Within a collision-limit estimate on r²SCAN-D4//PBE0-D3(BJ), the gas-phase reaction Zr(NMe2)3(OEt) → Zr(NMe2)3 + OEt (remark: not checked against measurements) is found to have a log10 of the upper limit to the high-pressure-limit rate constant (s⁻¹) at 200 °C of -31.3, a log10 of the upper limit to the high-pressure-limit rate constant (s⁻¹) at 300 °C of -22.5 and a log10 of the upper limit to the high-pressure-limit rate constant (s⁻¹) at 400 °C of -16.3.

Within a collision-limit estimate on r²SCAN-D4//PBE0-D3(BJ), the gas-phase reaction [CdH2]2 → 2 CdH2 (remark: not checked against measurements; the dimer is a loose pair) is found to have a log10 of the upper limit to the high-pressure-limit rate constant (s⁻¹) at 200 °C of 11.3, a log10 of the upper limit to the high-pressure-limit rate constant (s⁻¹) at 300 °C of 11.8 and a log10 of the upper limit to the high-pressure-limit rate constant (s⁻¹) at 400 °C of 12.2.

Within a collision-limit estimate on CCSD(T)//PBE0-D3(BJ), the gas-phase reaction Ru(CO)4(NMe3) → Ru(CO)3(NMe3) + CO (remark: not checked against measurements) is found to have a log10 of the upper limit to the high-pressure-limit rate constant (s⁻¹) at 200 °C of 7.2, a log10 of the upper limit to the high-pressure-limit rate constant (s⁻¹) at 300 °C of 9.2 and a log10 of the upper limit to the high-pressure-limit rate constant (s⁻¹) at 400 °C of 10.6.

Within a collision-limit estimate on ωB97M(2)//PBE0-D3(BJ), the gas-phase reaction BaCp2 → BaCp + Cp (remark: not checked against measurements) is found to have a log10 of the upper limit to the high-pressure-limit rate constant (s⁻¹) at 200 °C of -23.1, a log10 of the upper limit to the high-pressure-limit rate constant (s⁻¹) at 300 °C of -15.8 and a log10 of the upper limit to the high-pressure-limit rate constant (s⁻¹) at 400 °C of -10.7.

the gas-phase reaction Zn(iPr)Cl → ZnCl + iPr was studied in a collision-limit estimate on PBE0-D3(BJ) (remark: not checked against measurements), where its log10 of the upper limit to the high-pressure-limit rate constant (s⁻¹) at 200 °C equals -9.0, its log10 of the upper limit to the high-pressure-limit rate constant (s⁻¹) at 300 °C equals -4.2 and its log10 of the upper limit to the high-pressure-limit rate constant (s⁻¹) at 400 °C equals -0.8.

the gas-phase reaction Li(iPr-fmd) → Li + iPr-fmd (iPr-fmd: N,N'-diisopropylformamidinato) was studied in a collision-limit estimate on r²SCAN-D4//PBE0-D3(BJ) (remark: not checked against measurements), where its log10 of the upper limit to the high-pressure-limit rate constant (s⁻¹) at 200 °C equals -22.4, its log10 of the upper limit to the high-pressure-limit rate constant (s⁻¹) at 300 °C equals -15.5 and its log10 of the upper limit to the high-pressure-limit rate constant (s⁻¹) at 400 °C equals -10.6.

Within a collision-limit estimate on PBE0-D3(BJ), the gas-phase reaction MoCp(allyl)(CO)2 → Mo(allyl)(CO)2 + Cp (remark: not checked against measurements; a ground state's spin is unsure) is found to have a log10 of the upper limit to the high-pressure-limit rate constant (s⁻¹) at 200 °C of -29.8, a log10 of the upper limit to the high-pressure-limit rate constant (s⁻¹) at 300 °C of -20.9 and a log10 of the upper limit to the high-pressure-limit rate constant (s⁻¹) at 400 °C of -14.6.

the gas-phase reaction Zr(MeCp)2Me(OMe) → Zr(MeCp)2(OMe) + Me was studied in a collision-limit estimate on PBE0-D3(BJ) (remark: not checked against measurements), where its log10 of the upper limit to the high-pressure-limit rate constant (s⁻¹) at 200 °C equals -7.7, its log10 of the upper limit to the high-pressure-limit rate constant (s⁻¹) at 300 °C equals -3.2 and its log10 of the upper limit to the high-pressure-limit rate constant (s⁻¹) at 400 °C equals 0.0.

Within a collision-limit estimate on ωB97M(2)//PBE0-D3(BJ), the gas-phase reaction Ta(NtBu)(OEt)3 → Ta(NtBu)(OEt)2 + OEt (remark: not checked against measurements) is found to have a log10 of the upper limit to the high-pressure-limit rate constant (s⁻¹) at 200 °C of -31.1, a log10 of the upper limit to the high-pressure-limit rate constant (s⁻¹) at 300 °C of -21.9 and a log10 of the upper limit to the high-pressure-limit rate constant (s⁻¹) at 400 °C of -15.5.

the gas-phase reaction Ta(nBu)Cl4 → TaCl4 + nBu was studied in a collision-limit estimate on ωB97M-V//PBE0-D3(BJ) (remark: not checked against measurements), where its log10 of the upper limit to the high-pressure-limit rate constant (s⁻¹) at 200 °C equals -2.8, its log10 of the upper limit to the high-pressure-limit rate constant (s⁻¹) at 300 °C equals 1.2 and its log10 of the upper limit to the high-pressure-limit rate constant (s⁻¹) at 400 °C equals 4.0.

the gas-phase reaction [La(NEtMe)3]2 → 2 La(NEtMe)3 was studied in a collision-limit estimate on PBE0-D3(BJ) (remark: not checked against measurements), where its log10 of the upper limit to the high-pressure-limit rate constant (s⁻¹) at 200 °C equals -2.1, its log10 of the upper limit to the high-pressure-limit rate constant (s⁻¹) at 300 °C equals 1.8 and its log10 of the upper limit to the high-pressure-limit rate constant (s⁻¹) at 400 °C equals 4.6.

the gas-phase reaction Co(C2H4)(CO)2(NO) → Co(CO)2(NO) + C2H4 was studied in a collision-limit estimate on r²SCAN-D4//PBE0-D3(BJ) (remark: not checked against measurements; the functionals disagree widely; the program warned about an electronic state), where its log10 of the upper limit to the high-pressure-limit rate constant (s⁻¹) at 200 °C equals 3.5, its log10 of the upper limit to the high-pressure-limit rate constant (s⁻¹) at 300 °C equals 6.1 and its log10 of the upper limit to the high-pressure-limit rate constant (s⁻¹) at 400 °C equals 7.9.

the gas-phase reaction Ti(OiPr)4 → Ti(OiPr)3 + OiPr was studied in a collision-limit estimate on ωB97M(2)//PBE0-D3(BJ) (remark: not checked against measurements), where its log10 of the upper limit to the high-pressure-limit rate constant (s⁻¹) at 200 °C equals -23.1, its log10 of the upper limit to the high-pressure-limit rate constant (s⁻¹) at 300 °C equals -15.2 and its log10 of the upper limit to the high-pressure-limit rate constant (s⁻¹) at 400 °C equals -9.6.

Within a collision-limit estimate on ωB97M(2)//PBE0-D3(BJ), the gas-phase reaction AsMe2(vinyl) → AsMe2 + vinyl (remark: not checked against measurements) is found to have a log10 of the upper limit to the high-pressure-limit rate constant (s⁻¹) at 200 °C of -15.6, a log10 of the upper limit to the high-pressure-limit rate constant (s⁻¹) at 300 °C of -9.6 and a log10 of the upper limit to the high-pressure-limit rate constant (s⁻¹) at 400 °C of -5.3.

Within a collision-limit estimate on ωB97M(2)//PBE0-D3(BJ), the gas-phase reaction AlMe2(vinyl) → AlMe2 + vinyl (remark: not checked against measurements) is found to have a log10 of the upper limit to the high-pressure-limit rate constant (s⁻¹) at 200 °C of -24.5, a log10 of the upper limit to the high-pressure-limit rate constant (s⁻¹) at 300 °C of -17.0 and a log10 of the upper limit to the high-pressure-limit rate constant (s⁻¹) at 400 °C of -11.7.

Within a collision-limit estimate on CCSD(T)//PBE0-D3(BJ), the gas-phase reaction P(iBu)3 → P(iBu)2 + iBu (remark: not checked against measurements) is found to have a log10 of the upper limit to the high-pressure-limit rate constant (s⁻¹) at 200 °C of -11.5, a log10 of the upper limit to the high-pressure-limit rate constant (s⁻¹) at 300 °C of -5.7 and a log10 of the upper limit to the high-pressure-limit rate constant (s⁻¹) at 400 °C of -1.6.